Relaxed structures from a DFT study of these cases:
- C on O's site with added H near the interface of amorphous Al2O3 on bixbyite In2O3(001)
- C on O's site near the interface of amorphous Al2O3 on bixbyite In2O3(001)

They can include metastable forms and reference structures, such as a clean host or a free molecule. Learned potentials proposed many of the starting structures, and made any amorphous part.

A periodic cell (Al44CHIn48O137, charge +5), relaxed in HSE06:
231
Lattice="10.1571 0 0 0 10.1571 0 0 0 26.5713" pbc="T T T"
O 6.532 4.066 0.066
O 2.002 4.508 0.313
O 3.902 9.487 0.306
In 2.714 7.787 0.94
In 7.905 2.708 1.077
In 0.108 4.96 1.074
In 7.641 7.753 1.141
In 0.244 9.841 1.055
In 5.327 0.562 1.201
In 2.745 2.765 1.232
In 5.377 5.427 1.241
O 9.331 1.238 2.052
O 1.225 6.424 2.127
O 6.333 9.084 2.108
O 4.244 4.021 2.213
O 4.029 6.776 2.313
O 1.742 9.152 2.386
O 3.702 1.308 2.515
O 8.775 4.115 2.453
O 6.821 6.325 2.505
O 9.104 8.657 2.458
O 6.537 1.721 2.58
O 1.414 3.6 2.683
In 7.841 0.104 3.271
In 2.683 5.217 3.268
In 10.009 2.633 3.624
In 0.498 7.73 3.607
In 5.548 7.728 3.623
In 4.946 2.636 3.708
In 2.705 0.108 3.937
In 7.814 5.182 4.011
O 4.038 8.669 4.749
O 8.777 1.21 4.825
O 1.371 1.634 4.784
O 6.465 3.633 4.789
O 9.14 6.753 4.779
O 6.829 9.143 4.829
O 3.676 4.082 4.882
O 1.751 6.29 4.87
O 4.133 1.274 5.24
O 9.222 3.975 5.224
O 6.345 6.388 5.213
O 1.293 9.041 5.174
In 0.185 0.419 6.128
In 2.705 2.626 6.137
In 7.796 2.626 6.13
In 0.182 5.519 6.146
In 7.789 7.713 6.136
In 5.254 9.894 6.131
In 5.239 4.835 6.154
In 2.694 7.707 6.151
O 6.366 1.273 7.128
O 1.27 3.977 7.174
O 4.111 6.341 7.162
O 9.248 9.034 7.16
O 1.744 1.193 7.525
O 6.796 4.029 7.516
O 8.771 6.286 7.541
O 9.119 1.649 7.564
O 4.018 3.563 7.64
O 6.453 8.672 7.588
O 3.676 9.092 7.553
O 1.388 6.756 7.664
In 7.809 0.076 8.259
In 2.692 5.128 8.323
In 0.476 2.62 8.63
In 5.578 2.595 8.633
In 4.924 7.66 8.629
In 9.979 7.679 8.698
In 2.679 0.05 9.023
In 7.779 5.138 8.991
O 6.885 1.173 9.847
O 9.104 3.573 9.843
O 6.422 6.681 9.789
O 4.065 1.566 9.896
O 3.682 6.172 9.916
O 8.722 9.106 9.897
O 1.726 4.037 9.977
O 1.341 8.63 10.06
O 1.175 1.256 10.188
O 6.334 3.915 10.256
O 9.226 6.34 10.341
O 4.118 8.97 10.325
In 5.389 0.325 11.04
In 7.755 7.667 11.147
In 2.634 2.545 11.178
In 7.733 2.621 11.2
In 0.125 4.747 11.222
In 5.215 5.398 11.173
In 2.739 7.548 11.153
In 0.047 9.974 11.163
O 6.392 9.001 12.221
O 9.125 1.294 12.32
O 4.109 3.82 12.294
O 1.274 6.298 12.405
O 6.266 1.647 12.536
O 6.733 6.263 12.477
O 8.723 4.006 12.636
O 9.241 8.713 12.649
C 2.695 0.841 12.735
O 1.281 3.509 12.734
O 3.928 6.665 12.689
O 1.951 9.956 12.817
In 7.689 0.091 13.367
In 2.691 5.005 13.41
In 5.524 7.588 13.716
O 3.398 1.069 13.776
In 0.226 7.439 13.762
In 9.952 2.613 13.852
In 4.897 2.658 13.943
In 7.681 5.177 13.975
O 8.839 6.674 14.864
O 6.479 3.699 14.985
O 3.389 3.987 15.037
O 4.486 8.892 14.962
O 7.104 8.921 14.955
O 8.659 1.145 15.071
In 2.585 9.597 15.097
O 5.993 1.271 15.188
O 6.113 6.232 15.19
O 1.546 7.824 15.29
O 1.088 1.088 15.44
O 8.99 3.631 15.473
Al 7.421 2.318 15.683
Al 5.75 9.8 15.758
Al 8.117 7.882 15.998
O 1.133 5.139 16.074
Al 9.759 0.491 16.32
Al 6.061 4.914 16.287
Al 2.855 4.514 16.687
Al 9.569 4.86 16.686
O 3.218 0.617 16.796
O 9.225 9.074 16.78
Al 1.372 6.845 16.857
Al 1.852 1.671 17.007
O 4.755 4.152 17.156
O 7.591 4.938 17.275
O 9.683 6.615 17.316
H 3.988 0.385 17.351
O 7.331 2.02 17.425
O 7.127 7.647 17.406
O 5.654 9.848 17.492
O 2.802 6.033 17.647
O 0.374 1.124 17.803
O 2.142 3.208 17.796
O 1.353 8.319 17.989
O 9.615 3.932 18.314
Al 7.745 6.333 18.423
Al 9.77 8.191 18.437
Al 6.496 0.799 18.647
Al 8.051 3.115 18.627
Al 5.861 8.246 18.624
Al 5.022 3.467 18.721
O 4.118 8.026 18.883
Al 0.996 3.723 19.221
O 4.979 1.751 19.269
O 6.242 6.538 19.321
Al 2.554 8.706 19.265
Al 3.248 6.202 19.433
Al 0.648 0.727 19.532
O 6.634 3.825 19.468
O 8.882 7.051 19.603
O 6.787 9.474 19.627
O 2.387 0.291 19.659
O 4.127 4.562 19.69
O 9.654 9.551 19.659
O 7.743 1.642 19.817
O 1.728 5.02 20.085
O 0.349 2.334 20.211
O 2.122 7.391 20.326
Al 5.89 5.546 20.736
Al 8.192 9.787 20.743
Al 3.986 1.001 20.762
Al 6.526 2.609 20.947
O 4.342 6.401 21.163
Al 3.744 4.133 21.422
Al 8.608 6.83 21.375
O 3.149 2.429 21.502
Al 1.656 6.187 21.65
O 5.632 1.245 21.685
Al 9.383 2.36 21.685
O 5.495 3.996 21.727
O 7.346 5.689 21.7
O 3.731 9.568 21.727
O 7.865 8.399 21.861
O 9.167 0.606 21.967
O 7.843 3.081 21.976
O 10.072 6.135 22.07
Al 3.977 7.791 22.209
O 2.512 4.679 22.526
O 0.201 3.441 22.621
O 1.466 1.012 22.875
Al 1.878 2.892 22.851
O 2.412 7.362 22.863
Al 6.994 4.276 23.114
Al 2.925 0.065 23.173
Al 0.011 0.095 23.406
Al 6.923 8.332 23.424
Al 5.753 1.208 23.475
Al 9.995 5.001 23.49
O 5.209 7.799 23.491
O 0.114 8.592 23.931
O 6.928 10.07 23.978
O 4.117 0.98 24.064
O 6.196 2.782 24.086
O 6.147 5.458 24.117
O 8.444 4.703 24.18
O 7.966 7.398 24.449
O 1.761 3.176 24.613
O 0.936 5.875 24.584
Al 1.784 7.737 24.556
O 2.507 9.401 24.612
O 9.521 1.102 24.748
Al 4.852 6.382 24.896
Al 2.383 4.91 25.241
O 4.155 4.614 25.275
Al 7.486 5.816 25.294
Al 7.967 0.392 25.378
Al 9.464 7.814 25.405
O 3.164 6.833 25.465
Al 0.528 2.283 25.569
Al 5.31 3.285 25.552
Al 3.253 0.502 25.733
O 6.045 6.738 26.282
O 0.913 8.103 26.298
O 8.641 9.19 26.309
O 4.259 2.022 26.397
O 1.626 1.186 26.515
O 6.951 1.231 26.466
O 9.629 3.255 26.527
O 8.823 6.368 26.539

A periodic cell (Al44CHIn48O137, charge +5), relaxed in HSE06:
231
Lattice="10.1571 0 0 0 10.1571 0 0 0 26.5713" pbc="T T T"
O 6.532 4.065 0.059
O 1.999 4.509 0.305
O 3.899 9.489 0.298
In 2.711 7.792 0.931
In 0.239 9.846 1.045
In 7.903 2.708 1.072
In 0.104 4.961 1.065
In 7.638 7.755 1.128
In 5.323 0.565 1.193
In 2.741 2.768 1.223
In 5.373 5.427 1.228
O 9.329 1.242 2.053
O 1.219 6.427 2.115
O 6.331 9.088 2.093
O 4.239 4.024 2.203
O 4.024 6.777 2.296
O 8.771 4.118 2.448
O 9.097 8.662 2.446
O 1.734 9.158 2.375
O 3.694 1.313 2.507
O 6.816 6.328 2.493
O 6.53 1.725 2.574
O 1.41 3.599 2.678
In 7.837 0.11 3.263
In 2.677 5.221 3.256
In 10.002 2.64 3.626
In 0.488 7.736 3.594
In 5.541 7.734 3.606
In 4.937 2.643 3.701
In 2.688 0.121 3.928
In 7.803 5.187 4.002
O 4.026 8.683 4.712
O 8.766 1.217 4.829
O 1.358 1.643 4.802
O 6.456 3.637 4.784
O 9.13 6.761 4.768
O 6.819 9.151 4.812
O 3.667 4.093 4.873
O 1.743 6.3 4.853
O 4.116 1.291 5.234
O 9.209 3.98 5.22
O 6.337 6.394 5.202
O 1.27 9.056 5.16
In 0.164 0.424 6.137
In 2.695 2.642 6.139
In 7.785 2.632 6.131
In 5.231 4.842 6.145
In 0.173 5.529 6.131
In 2.684 7.728 6.122
In 7.781 7.723 6.124
In 5.241 9.905 6.108
O 6.348 1.283 7.124
O 4.102 6.361 7.142
O 1.26 3.988 7.158
O 9.224 9.049 7.164
O 6.784 4.032 7.512
O 8.764 6.291 7.531
O 3.658 9.122 7.487
O 1.707 1.209 7.566
O 9.096 1.654 7.591
O 4.007 3.586 7.635
O 1.376 6.778 7.634
O 6.443 8.678 7.56
In 7.758 0.086 8.275
In 2.682 5.169 8.297
In 0.463 2.639 8.631
In 5.563 2.599 8.636
In 4.917 7.676 8.599
In 9.973 7.689 8.682
In 2.697 0.049 9.009
In 7.768 5.143 8.981
O 9.089 3.569 9.845
O 6.415 6.684 9.767
O 6.795 1.151 9.884
O 4.018 1.623 9.866
O 1.671 4.096 9.92
O 3.653 6.174 9.927
O 8.7 9.118 9.885
O 1.334 8.653 10.043
O 4.152 8.945 10.192
O 1.265 1.279 10.311
O 6.327 3.925 10.254
O 9.214 6.361 10.329
In 5.247 0.349 11.146
In 2.669 2.685 11.083
In 7.729 7.678 11.128
In 0.019 9.982 11.108
In 7.71 2.608 11.192
In 0.105 4.771 11.214
In 5.213 5.421 11.157
In 2.778 7.616 11.18
O 6.399 8.994 12.227
O 9.144 1.291 12.295
O 4.109 3.781 12.271
O 1.284 6.264 12.408
O 6.753 6.26 12.466
O 6.329 1.682 12.59
O 8.764 4.01 12.629
O 9.306 8.742 12.648
C 3.404 0.268 12.655
O 1.341 3.438 12.682
O 3.967 6.612 12.68
O 2.602 9.421 12.755
In 7.707 0.087 13.349
In 2.703 4.985 13.4
O 3.385 1.043 13.673
In 5.53 7.585 13.717
In 9.977 2.6 13.821
In 0.246 7.422 13.753
In 4.902 2.632 13.952
In 7.696 5.171 13.961
O 8.848 6.674 14.85
O 6.496 3.698 14.976
O 3.395 3.951 15.023
O 4.497 8.892 14.98
O 7.117 8.927 14.951
O 8.666 1.139 15.053
In 2.587 9.585 15.104
O 5.983 1.275 15.218
O 6.131 6.233 15.185
O 1.553 7.813 15.29
O 1.095 1.054 15.416
O 9.018 3.62 15.454
Al 7.432 2.312 15.671
Al 5.765 9.797 15.766
Al 8.122 7.877 15.985
O 1.154 5.129 16.053
Al 9.759 0.479 16.305
Al 6.081 4.911 16.277
Al 2.87 4.504 16.675
Al 9.588 4.849 16.672
O 3.235 0.634 16.775
Al 1.385 6.836 16.849
O 9.234 9.062 16.772
Al 1.856 1.669 16.985
O 4.769 4.15 17.142
H 3.997 0.402 17.339
O 7.609 4.931 17.263
O 9.706 6.6 17.308
O 7.359 2.008 17.416
O 7.141 7.639 17.399
O 5.665 9.839 17.497
O 2.813 6.022 17.638
O 0.382 1.12 17.782
O 2.15 3.201 17.781
O 1.367 8.315 17.978
O 9.632 3.925 18.302
Al 7.758 6.324 18.415
Al 9.783 8.183 18.426
Al 6.512 0.794 18.643
Al 8.069 3.106 18.618
Al 5.874 8.241 18.618
Al 5.039 3.465 18.708
O 4.129 8.016 18.877
Al 1.01 3.716 19.212
O 4.994 1.75 19.259
O 6.255 6.532 19.313
Al 2.566 8.701 19.257
Al 3.263 6.2 19.423
Al 0.659 0.722 19.514
O 6.651 3.819 19.454
O 2.398 0.287 19.642
O 8.894 7.045 19.593
O 6.801 9.468 19.624
O 9.668 9.546 19.646
O 4.144 4.561 19.677
O 7.757 1.638 19.812
O 1.745 5.009 20.079
O 0.358 2.327 20.197
O 2.13 7.384 20.314
Al 5.898 5.543 20.728
Al 8.208 9.779 20.736
Al 3.995 1 20.751
Al 6.535 2.606 20.936
O 4.35 6.398 21.154
Al 3.75 4.131 21.407
Al 8.617 6.825 21.365
O 3.154 2.427 21.488
Al 1.666 6.181 21.64
O 5.638 1.243 21.675
Al 9.391 2.355 21.673
O 5.502 3.992 21.714
O 7.354 5.684 21.692
O 3.736 9.566 21.715
O 7.877 8.394 21.854
O 9.176 0.602 21.957
O 7.85 3.075 21.969
O 10.082 6.13 22.058
Al 3.983 7.789 22.199
O 2.523 4.676 22.52
O 0.208 3.44 22.606
Al 1.885 2.891 22.842
O 1.473 1.012 22.867
O 2.419 7.361 22.852
Al 7 4.272 23.106
Al 2.931 0.063 23.162
Al 0.018 0.094 23.398
Al 6.93 8.331 23.414
Al 5.756 1.207 23.465
Al 10.001 4.997 23.48
O 5.215 7.798 23.48
O 0.119 8.591 23.921
O 6.932 10.069 23.968
O 4.121 0.98 24.054
O 6.2 2.78 24.078
O 6.151 5.454 24.107
O 8.45 4.701 24.171
O 7.971 7.397 24.44
Al 1.788 7.736 24.544
O 1.761 3.178 24.604
O 0.939 5.875 24.573
O 2.511 9.4 24.601
O 9.523 1.103 24.738
Al 4.856 6.381 24.886
Al 2.386 4.912 25.233
O 4.158 4.614 25.27
Al 7.491 5.815 25.283
Al 7.969 0.394 25.368
Al 9.468 7.814 25.395
Al 5.313 3.283 25.544
O 3.167 6.831 25.453
Al 0.527 2.286 25.56
Al 3.253 0.502 25.724
O 6.048 6.738 26.27
O 0.916 8.104 26.287
O 8.644 9.192 26.298
O 4.259 2.022 26.388
O 1.625 1.187 26.505
O 6.953 1.231 26.459
O 9.628 3.253 26.521
O 8.825 6.369 26.53

A periodic cell (Al44CHIn48O137, charge +4, net moment 1 μB), relaxed in HSE06:
231
Lattice="10.1571 0 0 0 10.1571 0 0 0 26.5713" pbc="T T T"
O 6.516 4.04 0.085
O 1.997 4.508 0.289
O 3.892 9.478 0.324
In 2.7 7.782 0.947
In 7.894 2.7 1.088
In 0.111 4.953 1.073
In 7.637 7.754 1.142
In 0.232 9.839 1.065
In 5.311 0.564 1.219
In 2.737 2.78 1.232
In 5.373 5.429 1.242
O 9.322 1.244 2.066
O 1.214 6.434 2.13
O 6.332 9.092 2.114
O 4.229 4.035 2.216
O 4.024 6.787 2.315
O 1.734 9.164 2.396
O 3.688 1.329 2.522
O 8.761 4.13 2.458
O 6.809 6.339 2.506
O 9.095 8.666 2.46
O 6.521 1.733 2.591
O 1.396 3.626 2.672
In 7.836 0.123 3.29
In 2.67 5.241 3.284
In 9.992 2.667 3.639
In 0.496 7.754 3.622
In 5.533 7.757 3.635
In 4.937 2.666 3.723
In 2.685 0.145 3.952
In 7.808 5.217 4.022
O 8.76 1.259 4.837
O 1.36 1.684 4.789
O 6.45 3.676 4.801
O 9.124 6.8 4.79
O 4.026 8.715 4.753
O 6.809 9.186 4.84
O 3.667 4.128 4.885
O 1.744 6.342 4.877
O 4.117 1.323 5.248
O 9.212 4.026 5.235
O 6.336 6.432 5.215
O 1.273 9.094 5.184
In 0.173 0.481 6.154
In 2.691 2.685 6.157
In 7.781 2.685 6.158
In 5.225 4.893 6.174
In 0.163 5.583 6.171
In 2.682 7.772 6.174
In 7.771 7.766 6.158
In 5.237 9.949 6.157
O 6.344 1.34 7.149
O 1.266 4.049 7.176
O 4.109 6.421 7.174
O 9.219 9.105 7.166
O 1.726 1.272 7.525
O 6.788 4.107 7.537
O 9.104 1.719 7.581
O 4.009 3.643 7.643
O 8.748 6.359 7.556
O 6.434 8.732 7.605
O 3.661 9.173 7.565
O 1.36 6.826 7.661
In 7.786 0.147 8.292
In 2.687 5.22 8.338
In 0.449 2.722 8.652
In 5.569 2.687 8.67
In 4.904 7.746 8.678
In 9.959 7.768 8.719
In 2.668 0.164 9.047
In 7.752 5.232 9.037
O 6.87 1.272 9.871
O 4.053 1.688 9.916
O 9.096 3.689 9.859
O 3.672 6.291 9.925
O 6.408 6.783 9.867
O 8.697 9.191 9.915
O 1.699 4.172 9.965
O 1.325 8.754 10.001
O 1.165 1.396 10.185
O 6.312 4.022 10.291
O 9.189 6.439 10.347
O 4.094 9.09 10.334
In 5.367 0.435 11.077
In 2.63 2.75 11.199
In 7.729 2.725 11.228
In 5.187 5.512 11.246
In 2.701 7.667 11.164
In 7.761 7.748 11.232
In 0.041 10.09 11.154
In 0.136 4.9 11.264
O 6.366 9.084 12.232
O 9.121 1.403 12.319
O 4.058 3.999 12.33
O 1.249 6.524 12.339
C 2.681 1.013 12.647
O 6.247 1.748 12.579
O 8.741 4.085 12.623
O 6.697 6.33 12.617
O 1.962 10.118 12.609
O 3.946 6.816 12.707
O 9.241 8.833 12.659
O 1.29 3.748 12.786
In 7.688 0.16 13.348
In 2.624 5.303 13.583
O 3.367 1.167 13.71
In 5.501 7.679 13.804
In 9.999 2.696 13.858
In 4.822 2.81 13.948
In 0.343 7.684 13.886
In 7.781 5.218 14.023
O 8.838 6.822 14.717
O 6.437 3.85 14.993
O 4.336 8.961 15.009
O 6.931 9.019 14.953
In 2.426 9.705 14.993
O 8.456 1.161 15.079
O 3.546 4.2 15.068
O 1.822 6.834 15.139
O 0.869 1.268 15.182
O 5.793 1.423 15.277
O 8.876 3.665 15.455
O 6.347 6.493 15.538
Al 7.296 2.371 15.695
Al 5.587 9.925 15.768
Al 7.906 7.822 15.856
Al 9.7 0.46 16.135
O 1.202 3.854 16.22
Al 6.106 4.965 16.372
O 9.355 8.943 16.42
O 2.978 0.98 16.551
Al 1.564 2.114 16.747
Al 2.981 4.321 16.785
Al 9.739 4.533 16.781
Al 1.487 6.83 16.878
O 4.813 4.124 17.211
O 9.993 6.258 17.159
H 3.443 0.789 17.372
O 7.236 2.029 17.447
O 7.601 4.821 17.427
O 5.737 9.727 17.486
O 0.292 1.165 17.609
O 7.63 7.744 17.613
O 2.708 5.841 17.677
O 1.305 8.293 17.889
O 2.397 3.051 18.148
Al 9.599 8.13 18.205
O 9.653 3.791 18.453
Al 7.787 6.224 18.504
Al 7.99 3.116 18.633
Al 5.865 8.23 18.648
Al 6.469 0.755 18.651
Al 4.933 3.357 18.75
O 4.083 7.926 18.817
O 6.224 6.511 19.234
Al 2.503 8.627 19.205
Al 0.626 0.666 19.307
O 4.924 1.646 19.256
Al 1.11 3.595 19.35
O 9.555 9.523 19.448
O 6.563 3.753 19.528
Al 3.264 6.16 19.453
O 2.347 0.191 19.584
O 9.021 6.886 19.565
O 4.218 4.584 19.73
O 6.702 9.446 19.698
O 7.715 1.589 19.828
O 0.383 2.174 20.217
O 1.845 4.892 20.25
O 2.079 7.314 20.272
Al 3.938 0.959 20.737
Al 5.851 5.453 20.661
Al 8.201 9.746 20.686
Al 6.512 2.562 20.979
O 4.356 6.418 21.146
Al 8.643 6.755 21.326
Al 3.701 4.116 21.439
O 3.11 2.405 21.478
Al 9.387 2.28 21.644
O 7.341 5.633 21.602
O 5.581 1.223 21.695
Al 1.672 6.155 21.672
O 3.701 9.546 21.722
O 5.467 3.962 21.777
O 7.906 8.333 21.811
O 9.166 0.526 21.943
O 7.846 3.014 21.993
O 10.088 6.09 22.077
Al 3.995 7.783 22.21
O 0.203 3.402 22.564
O 2.555 4.648 22.654
O 2.42 7.351 22.847
O 1.461 0.985 22.911
Al 1.868 2.85 22.863
Al 6.977 4.241 23.096
Al 2.918 0.037 23.181
Al 10.155 0.063 23.396
Al 6.95 8.305 23.379
Al 5.738 1.183 23.475
Al 10.003 4.949 23.481
O 5.23 7.791 23.478
O 0.127 8.568 23.935
O 6.929 10.043 23.957
O 4.103 0.964 24.074
O 6.196 2.748 24.103
O 6.155 5.445 24.1
O 8.441 4.678 24.158
O 7.978 7.385 24.432
O 1.714 3.152 24.619
O 0.923 5.859 24.579
Al 1.786 7.71 24.551
O 2.523 9.365 24.621
O 9.501 1.077 24.738
Al 4.857 6.357 24.888
Al 2.385 4.885 25.202
O 4.163 4.59 25.283
Al 7.496 5.81 25.27
Al 7.95 0.369 25.372
O 3.168 6.809 25.443
Al 9.47 7.793 25.403
Al 0.5 2.253 25.575
Al 5.309 3.258 25.563
Al 3.242 0.481 25.742
O 6.049 6.72 26.27
O 0.914 8.087 26.303
O 8.638 9.172 26.304
O 4.245 2.006 26.405
O 1.609 1.164 26.517
O 6.945 1.206 26.475
O 9.616 3.237 26.535
O 8.818 6.357 26.533

A periodic cell (Al44CHIn48O137, charge +3), relaxed in HSE06:
231
Lattice="10.1571 0 0 0 10.1571 0 0 0 26.5713" pbc="T T T"
O 6.478 4.04 0.13
O 1.96 4.531 0.269
O 3.873 9.495 0.331
In 2.68 7.797 0.936
In 7.875 2.714 1.087
In 0.084 4.979 1.054
In 7.608 7.779 1.132
In 0.211 9.856 1.054
In 5.291 0.585 1.218
In 2.708 2.807 1.219
In 5.347 5.45 1.243
O 9.306 1.261 2.066
O 1.192 6.45 2.123
O 6.31 9.113 2.115
O 4.197 4.058 2.214
O 4.002 6.809 2.316
O 1.714 9.181 2.389
O 3.667 1.355 2.518
O 8.745 4.152 2.451
O 6.789 6.362 2.504
O 9.072 8.686 2.455
O 6.501 1.75 2.596
O 1.378 3.647 2.666
In 7.819 0.143 3.283
In 2.648 5.261 3.275
In 9.976 2.689 3.628
In 0.479 7.777 3.608
In 5.516 7.777 3.63
In 4.916 2.69 3.713
In 2.668 0.167 3.94
In 7.793 5.241 4.011
O 4.011 8.742 4.738
O 8.744 1.282 4.828
O 1.347 1.708 4.776
O 6.434 3.7 4.785
O 9.109 6.824 4.776
O 6.794 9.209 4.833
O 3.652 4.152 4.879
O 1.728 6.367 4.863
O 4.104 1.347 5.241
O 9.198 4.05 5.224
O 6.324 6.456 5.207
O 1.258 9.118 5.172
In 0.161 0.507 6.141
In 2.682 2.708 6.148
In 7.766 2.708 6.144
In 7.759 7.791 6.147
In 5.225 9.974 6.147
In 5.214 4.913 6.164
In 0.151 5.608 6.157
In 2.669 7.796 6.158
O 6.337 1.363 7.141
O 4.098 6.446 7.146
O 9.207 9.13 7.147
O 1.257 4.074 7.153
O 1.716 1.296 7.504
O 6.784 4.133 7.514
O 8.741 6.384 7.535
O 3.649 9.194 7.54
O 9.094 1.745 7.564
O 4.003 3.668 7.636
O 1.348 6.852 7.639
O 6.423 8.761 7.59
In 7.781 0.172 8.285
In 2.675 5.248 8.322
In 0.434 2.756 8.633
In 5.571 2.711 8.663
In 4.897 7.764 8.658
In 9.951 7.796 8.705
In 2.657 0.181 9.024
In 7.76 5.253 9.019
O 9.093 3.711 9.845
O 6.422 6.814 9.834
O 6.882 1.299 9.87
O 4.061 1.68 9.871
O 1.676 4.212 9.938
O 3.666 6.325 9.886
O 8.691 9.214 9.893
O 1.315 8.782 9.973
O 1.141 1.42 10.148
O 6.335 4.042 10.253
O 9.206 6.466 10.318
O 4.09 9.104 10.299
In 5.378 0.424 11.048
In 2.628 2.765 11.135
In 2.688 7.698 11.135
In 0.024 10.126 11.146
In 7.739 2.763 11.239
In 5.226 5.55 11.2
In 7.779 7.763 11.248
In 0.11 4.93 11.272
O 4.093 3.986 12.165
O 6.351 9.097 12.237
O 9.119 1.437 12.364
O 1.237 6.592 12.389
O 1.942 0.01 12.513
C 2.677 1.047 12.588
O 6.263 1.738 12.558
O 8.709 4.135 12.611
O 6.765 6.338 12.583
O 3.973 6.827 12.606
O 9.21 8.866 12.621
O 1.296 3.763 12.726
In 7.692 0.154 13.358
In 2.672 5.297 13.41
O 3.347 1.158 13.668
In 4.876 2.779 13.821
In 5.502 7.606 13.805
In 10.001 2.763 13.872
In 0.415 7.847 13.948
In 7.844 5.286 14.126
O 3.746 4.223 14.801
O 8.851 7.018 14.757
In 2.322 9.674 14.914
O 6.575 3.64 15.04
O 4.243 8.841 14.997
O 6.887 9.028 14.978
O 8.431 1.216 15.167
O 5.625 1.288 15.246
O 0.849 1.339 15.261
O 9.23 4.086 15.318
O 6.167 6.218 15.312
O 2.196 6.251 15.407
Al 7.053 2.113 15.784
Al 5.449 9.812 15.784
Al 7.994 8.014 15.92
Al 9.698 0.557 16.257
Al 3.021 4.788 16.321
Al 6.006 4.791 16.307
O 1.484 3.811 16.373
O 2.987 0.873 16.561
Al 10.054 4.646 16.748
O 9.247 9.067 16.713
Al 1.688 2.09 16.865
Al 1.652 6.898 16.966
O 4.606 4.047 17.122
O 10.128 6.383 17.171
H 3.51 0.567 17.31
O 7.463 4.824 17.408
O 7.218 7.636 17.427
O 7.223 2.036 17.526
O 5.6 9.802 17.508
O 0.343 1.207 17.698
O 2.774 5.842 17.813
O 1.417 8.382 17.921
Al 9.782 8.166 18.337
O 9.701 3.876 18.366
Al 7.636 6.268 18.437
O 2.37 2.808 18.472
Al 7.941 3.37 18.493
Al 4.113 3.202 18.605
Al 5.833 8.233 18.614
Al 6.401 0.791 18.714
O 4.082 7.951 18.894
O 4.863 1.708 19.283
O 6.181 6.545 19.333
Al 2.544 8.672 19.317
Al 0.647 0.729 19.403
Al 1.048 3.614 19.438
Al 3.33 6.163 19.518
O 8.92 6.952 19.468
O 6.704 9.409 19.635
O 9.636 9.536 19.554
O 2.352 0.224 19.704
O 6.848 3.895 19.724
O 4.261 4.521 19.726
O 7.639 1.465 19.953
O 0.279 2.23 20.274
O 1.851 4.885 20.318
O 2.063 7.315 20.296
Al 5.929 5.327 20.618
Al 8.152 9.853 20.672
Al 3.924 0.999 20.788
Al 6.525 2.589 20.963
O 4.301 6.312 21.192
Al 8.58 6.807 21.29
O 3.097 2.459 21.518
Al 3.719 4.192 21.488
O 5.542 1.253 21.709
Al 9.328 2.299 21.714
O 7.316 5.69 21.698
Al 1.654 6.17 21.695
O 3.709 9.526 21.742
O 5.47 3.961 21.826
O 7.875 8.391 21.791
O 9.161 0.543 21.991
O 10.049 6.13 22.035
O 7.794 2.972 22.114
Al 3.992 7.75 22.21
O 0.183 3.432 22.599
O 2.545 4.673 22.728
O 1.465 0.988 22.918
Al 1.857 2.869 22.873
O 2.407 7.369 22.862
Al 6.938 4.256 23.119
Al 2.913 0.02 23.193
Al 10.154 0.072 23.403
Al 6.934 8.328 23.355
Al 5.719 1.213 23.478
Al 9.949 4.996 23.457
O 5.218 7.784 23.482
O 0.113 8.574 23.942
O 6.903 10.06 23.961
O 4.093 0.95 24.092
O 6.122 5.443 24.15
O 6.158 2.759 24.153
O 8.415 4.707 24.182
O 7.953 7.415 24.43
O 1.717 3.135 24.637
O 0.888 5.879 24.566
Al 1.761 7.724 24.556
O 2.487 9.38 24.644
O 9.493 1.081 24.755
Al 4.833 6.382 24.905
Al 2.353 4.881 25.166
O 4.134 4.619 25.33
Al 7.478 5.847 25.264
Al 7.927 0.383 25.366
Al 9.448 7.812 25.4
O 3.145 6.839 25.451
Al 0.481 2.263 25.578
Al 5.276 3.284 25.587
Al 3.222 0.498 25.745
O 6.032 6.754 26.286
O 0.884 8.097 26.313
O 8.617 9.187 26.303
O 4.217 2.022 26.415
O 1.586 1.177 26.534
O 6.936 1.205 26.493
O 9.594 3.248 26.537
O 8.795 6.379 26.532
